{"compound": "m-ZrO2", "system": "Sc_Zr–Y_Zr center, charge -1, spin 1/2, about C1 symmetry, nucleus: Zr with 7 O at 2.06 to 2.19 Å, 2.18 Å from the atom with the most spin", "method": "PBEsol on HSE06 geometries", "remark": "this charge is never the stable one; the isotropic part lacks core polarization", "⁹¹Zr dipolar hyperfine term T (A∥ = a_iso + 2T) [MHz]": 0.33}